Formula  Space group  System  Method  Remark  Maximum PF/τ at room temperature [×10¹⁰ W/(m K² s)]  Maximum PF/τ at 600 K [×10¹⁰ W/(m K² s)]  Maximum PF/τ at 900 K [×10¹⁰ W/(m K² s)]
YTiO3F  C2/m  conduction electrons  HSE06 with spin–orbit coupling  The electrons are so heavy that they may hop rather than move in bands, which the calculation assumes  12  15  16